We ran r²SCAN+rVV10 on CsBr2Cl5 (No. 2) and found that its D_calc is 3.25 g/cm³, its energy relative to competing phases is 49 meV/atom and its cohesive energy Ec is 1.99 eV atom⁻¹.
When Li2Ti3Pd2AuIn2Al (No. 119) is calculated with DFT (r2SCAN), the magnetic moment is 0.00 Bohr magnetons per atom.
We ran DFT (r2SCAN) on Os2IrB6 (No. 59) and found that its formation enthalpy is -0.18 eV atom⁻¹.
Experimentally, MnSi (P213) has a formation enthalpy of -60.7 kJ/mol (298 K). We ran DFT (r2SCAN) on B20 manganese silicide (No. 198) and found that its formation enthalpy is -0.33 eV atom⁻¹.
When YMg3Hf12C4N12 (No. 166) is calculated with DFT (r2SCAN), the D_calc is 11.12 g/cm³, the energy relative to competing phases is 17 meV/atom, the cohesive energy Ec is 7.08 eV atom⁻¹ and the density of states at the Fermi level is 0.15 per eV per atom.
We ran hybrid DFT (HSE06) on zinc-blende ruthenium monocarbide and found that its magnetic moment is 0.00 Bohr magnetons per atom.
We ran r²SCAN+U on MnTiSiO5 (No. 15) and found that its lowest zone-center optical phonon frequency is -66 cm^-1.
When MgV2Pt3Ge3 (No. 44) is calculated with SCAN, the V/N is 16.8 A^3/atom.
We ran r²SCANh on Ti9SiO20 (I-4) and found that its formation enthalpy is -3.30 eV atom⁻¹.
When W3B2C2 (No. 194) is calculated with DFT (r2SCAN), the D_calc is 14.12 g/cm³, the energy relative to competing phases is 9 meV/atom, the cohesive energy Ec is 7.62 eV atom⁻¹ and the density of states at the Fermi level is 0.10 per eV per atom.
When Y4PtGa12 (No. 229) is calculated with DFT (r2SCAN), the V/N is 18.5 A^3/atom.
We ran r²SCANh on PbTi3O7 (P21/m) and found that its formation enthalpy is -3.01 eV atom⁻¹.
We ran r²SCAN, at 300 K with vibrations on BaEuF4 (No. 11) and found that its phonon-corrected volume V at room temperature from the r2SCAN meta-GGA is 16.66 A^3/atom.
When Tl2Ta3NbO11 (No. 20) is calculated with hybrid DFT (HSE06), the calculated minimum direct energy gap is 2.70 eV.
When Li2Cu7NbV2Te12 (Cmm2) (temperature: 600, bands: hse06, carriers: holes, doping: 19) is calculated with perturbation theory (r²SCAN), the ε∞ (AMSET input) is 9.1.
We ran DFT (PBEsol) on LiMgGa10O16 (C2221) and found that its D_calc is 5.70 g/cm³, its energy relative to competing phases is 27 meV/atom and its density of states at the Fermi level is 0.04 per eV per atom.